First-principles data

With r2SCAN+rVV10, we obtain for the (11-21) surface plane of AuCd3 [P6_3cm, hexagonal] a surface formation energy of 0.95 J/m². Calculations on the (201) surface plane of CuSbTe [Pnma, orthorhombic] with r2SCAN meta-GGA yield a surface formation energy of 0.36 J/m². Calculations on Tl2HfSeS2 [P2_1/m, monoclinic] with r2SCAN+rVV10 yield a modulus of rigidity of 19 GPa and a Young's modulus of 49 GPa. With r2SCAN+rVV10, we obtain for copper(I) gallium oxide [Pna2_1, orthorhombic] a formation energy from the elements of -1.37 eV atom⁻¹. Calculations on the (12-32) surface plane of Ag3In2 [P-3m1, trigonal] with r2SCAN meta-GGA yield a surface formation energy of 0.44 J/m². Calculations on Sc2TiCo5B2 [P4/mbm, tetragonal] with GGA-PBEsol yield a D_calc of 6.79 g/cm3, a signed distance to the hull of all other phases (positive above) of -32 meV/atom and a N(EF) of 0.29 per eV per atom. With r2SCAN+D4, we obtain for the (0001) surface plane of AlGeSe [R-3m, rhombohedral] a surface formation energy of 0.10 J/m². Calculations on Sc6As2S [P-62m] with r2SCAN meta-GGA (remark: the magnetic order is undecided) yield a magnetic moment of 0.00 Bohr magnetons per atom. Calculations on Y7CuI12 [R-3, rhombohedral] with r2SCAN+rVV10 yield a modulus of rigidity of 17 GPa and a Young's modulus of 42 GPa. Calculations on Ba3SrO4 [Pm-3m] with r2SCAN meta-GGA yield a D_calc of 5.74 g/cm3, a signed distance to the hull of all other phases (positive above) of 36 meV/atom and a cohesion energy of 5.19 eV atom⁻¹. With r2SCAN meta-GGA, we obtain for HfCoSi [Pnma, orthorhombic] a minimum site-exchange energy of two unlike atoms of 2.56 eV. Calculations on the (001) surface plane of Ca2ScPt7As3 [I-4m2, tetragonal] with RPBE (remark: on the Ca side of (001), next to Ca and Pt, at a higher saddle than the lowest, with the bond at 1.47 Å) yield a DFT-RPBE transition state energy for dissociative chemisorption of O2 of -1.95 eV. Calculations on indium orthovanadate [Cmcm, orthorhombic] with HSE06 hybrid DFT yield a magnetic moment of 0.00 Bohr magnetons per atom. Calculations on the (21-32) surface plane of Zr5Al3N [P6_3/mcm, hexagonal] with r2SCAN meta-GGA yield a surface formation energy of 1.92 J/m². With r2SCAN+rVV10, against HSE06's band edges, we obtain for vanadium at the C position in C6H12O [Pc, monoclinic] a depth of the donor charge transition level from the CBM of 4.50 eV, an acceptor ionisation energy (EA − EV) of 4.68 eV, a distance of the deepest charge transition level from the closer band edge of 2.66 eV, a defect-related photoluminescence (PL) peak energy of 3.70 eV and a classical capture barrier height in the configuration coordinate diagram of 4.28 eV. With HSE06 (on a learned potential's structures, which DFT didn't relax again where its forces were small, with any size correction from that potential's own relaxations, and in HSE06's lattice), we obtain for TiSnO4 [Cmmm, orthorhombic] (remark: here with no correction for the supercell's size) an Em(V_O) along the lowest-barrier path (HSE06) of 1.69 eV. Calculations on Pb3GeO5 [P2_1, monoclinic] with r2SCAN meta-GGA yield a D_calc of 8.28 g/cm3, a signed distance to the hull of all other phases (positive above) of -3 meV/atom and a cohesion energy of 4.42 eV atom⁻¹. With r2SCAN meta-GGA, we obtain for a neutral N vacancy in LaBN2 [P-1] a total magnetic moment change ΔM upon vacancy formation of 1 μB. With r2SCAN meta-GGA, we obtain for tin dissolved at low concentration in Ti5N2 [C2/c, monoclinic] a ΔH_sol(Sn) of 1.54 eV, a solution energy of Sn referenced to its chemical potential at saturation of 2.86 eV and a volume change per Sn solute atom of 4.1 Å3. With r2SCAN meta-GGA, we obtain for the (310) surface of LuAg4 [I4/m] a surface formation energy of 1.27 J/m². With r2SCAN+rVV10, we obtain for Tl3NbS4 [I-43m, cubic] a bulk elastic modulus of 28 GPa. Calculations on the (01-12) surface of Rb4BaI6 [R-3c] with r2SCAN+rVV10 yield a surface formation energy of 0.20 J/m². Calculations on ZrTi2Co [Cmcm, orthorhombic] with r2SCAN meta-GGA yield a formation energy from the elements of -0.16 eV atom⁻¹. Calculations on interstitial Na in In2SnS [I-42d] with the study of a defect (r2SCAN+rVV10, against HSE06's band edges) yield a defect formation energy at mid-gap under the most favorable growth conditions of 0.78 eV and a ΔEf of the interstitial (EF at mid-gap, μ of the pure element) of -0.78 eV.